Computed values

diamond cubic Si in Fd-3m, As on Si's site next to a vacancy of Si, net spin 1 μB at charge 0 and 0 μB at charge -1 by DD-r²SCAN (remark: the spin is unsure; a lower electronic state was found; such values missed their lab check) -> photoluminescence linewidth at 0 K for recombination of a valence-band hole with the defect in charge state -1 0.08 eV
wurtzite GaN in P63mc, Mn on Ga's site next to a vacancy of Ga, net spin 5 μB at charge 0 and 4 μB at charge -1 by HISS (remark: the spin is unsure; such values missed their lab check) -> luminescence band width at 0 K for capture of an electron by the defect with charge 0 0.44 eV, photoluminescence linewidth at 0 K for recombination of a valence-band hole with the defect in charge state -1 0.42 eV
α-quartz SiO2, carbon interstitial defect, overall spin moment 1 μB when the defect charge is +1, 0 μB when it is 0 by DFT (r2SCAN) (remark: one charge is never the lowest (negative U); the same atoms are lower as another defect; such values missed their lab check) -> luminescence band width at 0 K for capture of an electron by the defect with charge +1 0.73 eV
zinc blende InP in F-43m, hydrogen interstitial defect, total magnetization (μB): 1 for q = 0, 0 for q = -1, metastable minimum for q = 0 by hybrid DFT (HSE06) (remark: one charge is never the lowest (negative U); such values missed their lab check) -> luminescence band width at 0 K for capture of an electron by the defect with charge 0 0.17 eV
monoclinic HfO2 in P21/c, Ti on Hf's site, net spin 0 μB at charge 0 and 1 μB at charge -1 by hybrid DFT (HSE06) (remark: the host also self-traps holes; such values missed their lab check) -> photoluminescence linewidth at 0 K for recombination of a valence-band hole with the defect in charge state -1 0.56 eV
beta-Ga2O3 in C2/m, interstitial Ga, net spin 1 μB at charge +2 and 0 μB at charge +1 by HISS (remark: one charge is never the lowest (negative U); the host also self-traps holes; such values missed their lab check) -> photoluminescence linewidth at 0 K for recombination of a valence-band hole with the defect in charge state +1 0.58 eV
rutile (TiO2), silver substituting for titanium, overall spin moment 0 μB when the defect charge is +1, 1 μB when it is 0 by DD-r²SCAN (remark: the same atoms are lower as another defect; depends on the cell's size; such values missed their lab check) -> luminescence band width at 0 K for capture of an electron by the defect with charge +1 0.55 eV
beta-Si3N4, platinum substituting for silicon, overall spin moment 0 μB when the defect charge is 0, 1 μB when it is -1 by HISS (remark: a lower electronic state was found; such values missed their lab check) -> luminescence band width at 0 K for capture of an electron by the defect with charge 0 0.44 eV, photoluminescence linewidth at 0 K for recombination of a valence-band hole with the defect in charge state -1 0.45 eV
4H-SiC, platinum interstitial defect, overall spin moment 0 μB when the defect charge is +2, 1 μB when it is +1 by HISS (remark: such values missed their lab check) -> luminescence band width at 0 K for capture of an electron by the defect with charge +2 0.30 eV
ordered Hf0.5Zr0.5O2 in Pc, oxygen monovacancy, O position, neighbour shell 2 Hf + 2 Zr averaging 2.19 Å, spin moment 0 μB at q = 0, 1 μB at q = -1, metastable at q = 0 by DFT (r2SCAN) (remark: the host also self-traps holes; such values missed their lab check) -> photoluminescence linewidth at 0 K for recombination of a valence-band hole with the defect in charge state -1 0.47 eV
sapphire (Al2O3), antimony substituting for aluminum, overall spin moment 1 μB when the defect charge is -1, 0 μB when it is -2 by DFT (r2SCAN) (remark: such values missed their lab check) -> photoluminescence linewidth at 0 K for recombination of a valence-band hole with the defect in charge state -2 0.67 eV
zircon-type HfSiO4, silicon monovacancy, overall spin moment 2 μB when the defect charge is 0, 1 μB when it is -1 by DD-r²SCAN (remark: the same atoms are lower as another defect; such values missed their lab check) -> luminescence band width at 0 K for capture of an electron by the defect with charge 0 0.64 eV, photoluminescence linewidth at 0 K for recombination of a valence-band hole with the defect in charge state -1 0.56 eV